r2SCAN+rVV10 run on Ir lattice self-diffusion (remark: the same calculation in r2SCAN missed its lab check) finished: migration barrier of the Ir vacancy = 2.75 eV, migration barrier of the Ir self-interstitial = 0.10 eV
RPBE run on Ir self-diffusion along the coherent interface of Ir(111) with Ru(0001), heterointerface cell of 1:1 surface cells at 0°, Ru lattice strained to fit by 0.5% and 0.5% (remark: the same calculation in r2SCAN missed its lab check; an idealized interface) finished: migration barrier of the Ir vacancy (along [-101]) = 2.43 eV, migration barrier of the Ir vacancy (along [1-21]) = 2.43 eV
DFT-PBEsol run on Ir self-diffusion along the coincidence interface of Ir(111) with N-terminated WC-type TaN(0001), 16:13 surface unit cells, twist angle 13.9°, in-plane strain in TaN of 2.7% and 2.7% (remark: the same calculation in r2SCAN missed its lab check; an idealized interface) finished: migration barrier of the Ir vacancy (along [-101]) = 1.95 eV, migration barrier of the Ir vacancy (along [1-21]) = 1.95 eV, migration barrier of the Ir self-interstitial (along [-101]) = 2.38 eV, migration barrier of the Ir self-interstitial (along [1-21]) = 2.38 eV